Calculated properties

crystal & space group & system & functional & nearest-neighbour Ca–As distance, charge state 0 [Å] & off-center displacement of Ca (charge state 0) [Å] & nearest-neighbour Ca–As distance, charge state -1 [Å] & off-center displacement of Ca (charge state -1) [Å] \\
\hline
AlGa$_7$As$_8$ & No. 216 & Ca substitutional on Ga (CaGa), ordered alloy, 24g site, 4 As neighbours at a mean 2.46 Å & HSE06 & 2.73 & 0.53 & 2.70 & 0.08 \\